Computed values

The (10-10) surface of Nb2C (P-3m1) (5.4 Å film) was studied in revPBE (remark: doubtful: it includes the strain energy of another functional's geometry), where its surface energy equals 2.98 J/m2.
the (001) ordered In0.75Ga0.25Bi surface (I-42m, tetragonal) (4.9 Å film) was studied in optB88-vdW (remark: doubtful: it includes the strain energy of another functional's geometry), where its surface energy equals 0.30 J/m2.
the (0001) Mo2 Nb2 W1 surface (R-3m, rhombohedral) (4.6 Å film) was studied in DFT-PBE (remark: doubtful: it includes the strain energy of another functional's geometry), where its surface energy equals 3.14 J/m2.
Within DFT-PBE, the (111) bcc Nb surface (7.6 Å film) (remark: doubtful: it includes the strain energy of another functional's geometry) is found to have a surface energy of 2.40 J/m2. Measurements on Nb (Im-3m) find a mean surface energy of 2.21 J/m² (at melting point, in vacuum, zero creep).
Within r2SCAN+D4, the (110) surface of BeTe (F-43m) (17.8 Å film) is found to have a surface energy of 0.55 J/m2.
Within PET-OMAD-S (machine-learned potential), the (11-20) surface of Mg3SSe2 (P3m1) (6.2 Å film) is found to have a surface energy of 0.54 J/m2.
Within DFT-PBE, the (11-20) C4 Si3 Ta1 surface (P3m1, trigonal) (4.7 Å film) (remark: doubtful: it includes the strain energy of another functional's geometry) is found to have a surface energy of 2.27 J/m2.
the (100) C1 Si5 surface (Imm2, orthorhombic) (5.3 Å film) was studied in SCAN (remark: doubtful: it includes the strain energy of another functional's geometry), where its surface energy equals 1.62 J/m2.
the (100) Ag1 Hf4 In1 surface (C2/m, monoclinic) (5.8 Å film) was studied in PET-OMAD-S (machine-learned potential), where its surface energy equals 2.51 J/m2.
the (110) zinc-blende CuCl surface (F-43m, cubic) (11.2 Å film) was studied in PET-OMat-S+D3(BJ) (machine-learned potential), where its surface energy equals 0.10 J/m2.
the (110) Mo1 Ni1 Ti1 W1 surface (F-43m, cubic) (8.7 Å film) was studied in DFT-PBE, where its surface energy equals 2.32 J/m2.
Within PET-OMat-S (machine-learned potential), the (0001) beta-Si3N4 surface (P63/m, hexagonal) (5.8 Å film) is found to have a surface energy of 2.61 J/m2. Experiment gives Si3N4 (phase not stated) a mean surface energy of 1.8 J/m² (powder, clean, not oxidised).
The (100) surface of MnP-type NiSi (Pnma) (10.4 Å film) was studied in LDA (VWN) (remark: doubtful: it includes the strain energy of another functional's geometry), where its surface energy equals 2.57 J/m2.
Within DFT (LDA), the (001) fcc Co surface (5.2 Å film) (remark: doubtful: it includes the strain energy of another functional's geometry) is found to have a surface energy of 3.29 J/m2. Experimentally, Co (Fm-3m) has a mean surface energy of 2.282 J/m² (high temperature, near melting point).
Within PET-MAD-S 1.6+D3(BJ) (machine-learned potential), the (001) surface of tetragonal scheelite BiVO4 (I41/a) (11.6 Å film) is found to have a surface energy of 0.61 J/m2.
Within PET-OMat-S (machine-learned potential), the (100) ordered GaAs0.8Sb0.2 surface (Imm2, orthorhombic) (4.1 Å film) is found to have a surface energy of 0.41 J/m2.
Within DFT-PBEsol, the (110) Nb1 P1 surface (I41md, tetragonal) (3.5 Å film) is found to have a surface energy of 2.42 J/m2.
Within revPBE, the (11-20) O3 Zn1 Zr1 surface (R3c, rhombohedral) (7.9 Å film) (remark: doubtful: it includes the strain energy of another functional's geometry) is found to have a surface energy of 1.03 J/m2.
The (110) surface of MnCo3 (Pmmm) (8.1 Å film) was studied in vdW-DF (remark: doubtful: it includes the strain energy of another functional's geometry), where its surface energy equals 1.97 J/m2.
Within DFT (LDA), the (001) surface of CaC2 (Cmcm) (7.1 Å film) is found to have a surface energy of 1.84 J/m2.
Within PET-OMat-S (machine-learned potential), the (11-20) surface of CdZnSeTe (P3m1) (6.5 Å film) is found to have a surface energy of 0.22 J/m2.
The (100) surface of TaSiAs (P4/nmm) (3.5 Å film) was studied in PET-OMAD-S (machine-learned potential), where its surface energy equals 1.70 J/m2.
the (11-20) ordered In0.5Ga0.5As0.5Sb0.5 surface (P3m1, trigonal) (6.4 Å film) was studied in MACE-MPA-0 (machine-learned potential), where its surface energy equals 0.30 J/m2.
The (001) surface of Ti4VCN4 (Immm) (14.9 Å film) was studied in DFT-PBE (remark: doubtful: it includes the strain energy of another functional's geometry), where its surface energy equals 2.66 J/m2.